- amorphous TeO2, reaction Te-O + H2O → Te-OH + H-O of one molecule with one Te-O bond, at one 2.02 Å bond picked as typical, with the attacked Te bonded to 4 O, and the leaving O to 2 Te at an angle of 119° to the bond, in the product: r2SCAN+rVV10 (remark: a learned potential made the glass; the attacked bond doesn't fully break) Bader charge of the attacked Te 2.36 e, Bader charge of the leaving O -1.28 e, Bader charge of the molecule's O -1.24 e, Bader charge of the transferred H 0.66 e